Calculated properties

compound  space group  case  functional  remark  formation energy per atom [eV atom⁻¹]  measured
Ca2Pb  Fm-3m  -  r²SCAN+D3(BJ)  doubtful: it includes the strain energy of another functional's geometry  -0.72  Ca2Pb (Pnma): formation enthalpy = -51.5 kcal/mol (298 K)
Ti3Mn3InBi  Amm2  -  PET-OMat-S (machine-learned potential)  -  0.06  -
Ga3InO6  Cm  -  PBE+D3(BJ)  doubtful: it includes the strain energy of another functional's geometry  -1.73  -
K2LiFeH6  P4/mmm  -  PBEsol  -  -0.12  -
ZnPb  R-3m  -  PET-OMAD-S (machine-learned potential)  doubtful: it relaxed to a cell whose proportions differ from the given one's by over 8%  0.20  -
Hf4WSi5  R-3m  -  PBEsol  -  -0.39  -
W2Ni  I4/mmm  -  PBE  doubtful: it includes the strain energy of another functional's geometry  0.29  -
In2CS  P3m1  -  revPBE  doubtful: it includes the strain energy of another functional's geometry  0.26  -
Cs2TeBrF6  Fm-3m  -  PET-MAD-S 1.6 (machine-learned potential)  -  -2.25  -
Sr2ZrRuO6  P4/mmm  P4/mmm symmetry prior to optimization  PW91  doubtful: it includes the strain energy of another functional's geometry  -2.60  -
RbMg2AsSe  I-4m2  -  PBEsol  -  -0.70  -
HfTiNbN3  P-3m1  P-3m1 ordering, 33% unlike pairs  PBEsol  -  -1.71  -
La2TiFeO6  P4/mmm  -  r2SCAN  doubtful: it includes the strain energy of another functional's geometry  -3.17  -
ZrSSe  -  2D slab  PBEsol  -  -1.45  -
InNbO4  Cmmm  -  PBEsol  -  -2.30  -
Cs2Fe2Cl3I3  Cm  -  LAK  doubtful: it includes the strain energy of another functional's geometry  -1.38  -
Hg5S2Se2Te  I-4m2  -  PBE  -  -0.15  -
YSc2Ga2N5  R3m  -  MACE-MPA-0 (machine-learned potential)  -  -1.07  -
BaB12Si  P4/mmm  -  PBEsol  -  0.03  -
MgSnS2  P4/mmm  -  PBE  doubtful: it includes the strain energy of another functional's geometry  -0.81  -
Sc2RuFe3  P6_3/mmc  -  PBE  -  -0.31  -
GeSb2S4  R3m  -  r²SCAN+rVV10  -  -0.27  -
HfGeO4  I4_1md  -  optB86b-vdW  doubtful: it includes the strain energy of another functional's geometry  -2.73  -
SrAl2ZrO6  Imm2  -  r2SCAN  doubtful: it includes the strain energy of another functional's geometry  -3.38  -
BiGaO3  R-3c  -  PBE  -  -1.44  -
MgZnO2  Pmc21  -  PBEsol  doubtful: it includes the strain energy of another functional's geometry  -2.11  -
Sn2Zr2CGe3  R3m  -  SCAN  doubtful: it includes the strain energy of another functional's geometry  0.21  -
Ge2Ga2Te5  Cm  -  PBE  -  -0.10  -
HgBiO2  P4mm  -  PBE+D3(BJ)  -  -0.52  -
Rb2SeBr6  Fm-3m  -  PBEsol  -  -1.09  -
PdCo2Ni  P21/m  -  PET-OMat-S (machine-learned potential)  -  0.03  -
Lu2Ru3Fe3Si4  P2/m  -  vdW-DF-cx  doubtful: it includes the strain energy of another functional's geometry  -0.57  -